Calculated properties

formula	system	functional	remark	result
α-quartz SiO2(0001) bearing 9.7 nm⁻² geminal silanols, OH-to-Cl exchanged at 9.7 nm⁻²	one impact of a neutral 50 eV Ar atom, incident along the surface normal, aim point 0.1 Å from the topmost Si, trajectory 1.31 Å from Cl (1.5 Å above the top) and 0.10 Å from a top Si, T = 0 K, depth measured down from the topmost host atom (negative above)	r2SCAN molecular dynamics	one trajectory, not a mean	kinetic energy of the slab (at 207.8 fs) 14.46 eV; kinetic energy of the slab (at 499.3 fs) 5.79 eV
(2×1)-reconstructed silicon (100) surface with one fluorine atom bonded to each dimer atom	one impact of a neutral 25 eV Xe atom, normal incidence, b = 1.31 Å and 0.63 Å to Si atoms at 2.5 Å and 3.9 Å below the top respectively, Ts = 0 K, depth counted from the highest atom of the host, positive below	r2SCAN molecular dynamics	one trajectory, not a mean	kinetic energy of the slab (at 675.1 fs) 3.53 eV